Calculated properties

With r2SCAN, we obtain for TaVAl in Cmcm an enthalpy of formation of -0.25 eV/atom. Calculations on cubic cesium strontium chloride in Pm3̄m with r2SCAN yield an enthalpy of formation of -2.62 eV/atom. With r2SCAN, we obtain for HfRe₆B₃ in P6₃mc an enthalpy of formation of -0.33 eV/atom. With r2SCAN+U, we obtain for Tl4Cr8O25 in Cm an enthalpy of formation of -1.57 eV/atom. With PBEsol, we obtain for Li5AlO4 in Pmmn an enthalpy of formation of -2.24 eV/atom. Calculations on Na₇Re₂N₇ in P1̄ with r2SCAN yield an enthalpy of formation of -0.35 eV/atom. Calculations on LuBiF₆ in P6̄m2 with HSE06 yield an enthalpy of formation of -3.24 eV/atom. With PBE, we obtain for Sc₃TiAs₂ in P4/mmm an enthalpy of formation of -0.96 eV/atom. With PBE, we obtain for CsRh₄P₁₂ in Im3̄ an enthalpy of formation of -0.55 eV/atom. Experiment gives TiO2 (tetragonal (γ)) a formation enthalpy of -944 kJ/mol (298 K). Calculations on titanium dioxide (TiO₂) in Imma with HSE06 yield an enthalpy of formation of -3.16 eV/atom. With r2SCAN+rVV10, we obtain for TlCd4AsSe4 in R3m (no spin) an enthalpy of formation of -0.55 eV/atom. Calculations on CsCoO₂ in I4̄2d with r2SCAN+U yield an enthalpy of formation of -1.38 eV/atom. With rev-vdW-DF2, we obtain for CsKO in R3̄m an enthalpy of formation of -1.16 eV/atom. Calculations on VMoN₂ in P6̄m2 with PBE yield an enthalpy of formation of -0.75 eV/atom. With HSEsol, we obtain for KTaS₃ in Cmc2₁ an enthalpy of formation of -1.23 eV/atom. Calculations on AgScTe2 in P-421m with r2SCAN yield an enthalpy of formation of -0.92 eV/atom.